DFT results

Crystal & Symmetry & Case & Functional & Remark & Result \\
\hline
LiNbAs2O7 & P1 & O vacancy, site 1a at 0.96 0.01 0.64 & r2SCAN with HSE06 band edges & From another starting structure this defect rearranged the whole cell, so a lower form exists, its energies are upper limits, and its levels may be wrong & transition level above valence band (+2/0) 1.91 eV; transition level below conduction band (+2/0) 2.38 eV; transition level above valence band (0/-2) 2.84 eV; transition level below conduction band (0/-2) 1.45 eV \\
monoclinic CdSiAsP & Cc & substitutional carbon on the phosphorus site (CP) & r2SCAN with HSE06 band edges & - & transition level above valence band (0/-1) 0.02 eV; transition level below conduction band (0/-1) 1.79 eV \\
monoclinic Sr$_3$ScP$_3$ & P2$_1$/c & scandium self-interstitial (Sc$_{i}$) & r2SCAN+rVV10 with HSE06 band edges & further charges may be stable & transition level above valence band (+3/+2) 1.27 eV; transition level below conduction band (+3/+2) 1.08 eV; transition level above valence band (+2/+1) 1.81 eV; transition level below conduction band (+2/+1) 0.54 eV \\
orthorhombic Ca$_3$InP$_3$ & Pnma & calcium vacancy (VCa), 4c site (0.27, 0.25, 0.29) & HSE06 hybrid DFT & further charges may be stable & transition level above valence band (+2/0) 0.27 eV; transition level below conduction band (+2/0) 1.41 eV; transition level above valence band (0/-2) 0.38 eV; transition level below conduction band (0/-2) 1.30 eV \\